DFT results

LiAu4 in Immm / PBEsol / Debye characteristic temperature from elastic data: 177.6 K
SrPbCr2O8 in I-4m2 / r²SCAN / Debye characteristic temperature from elastic data: 260.7 K
CuAgPO3 in Pc / PBEsol / Debye characteristic temperature from elastic data: 269.3 K
TaRh in P4/mmm / PBEsol / Debye characteristic temperature from elastic data: 333.8 K
CSi5 in R32 / r²SCAN / Debye characteristic temperature from elastic data: 737.0 K
Lu2SiSe in R-3m / PBEsol / Debye characteristic temperature from elastic data: 270.3 K
In5P3Sb2 in Imm2 / PET-MAD-S 1.6 (machine-learned potential) / Debye characteristic temperature from elastic data: 241.7 K
CuPd4In in Cmmm / PBEsol / Debye characteristic temperature from elastic data: 300.4 K
YCuGa in C2/m / r²SCAN / Debye characteristic temperature from elastic data: 347.7 K
Zr3GeP in Cmcm / PBEsol / Debye characteristic temperature from elastic data: 325.4 K
ScHfNi4Si2 in Amm2 / r²SCAN / Debye characteristic temperature from elastic data: 465.0 K
Pd3Cu7 in C2/m / PBEsol / Debye characteristic temperature from elastic data: 339.9 K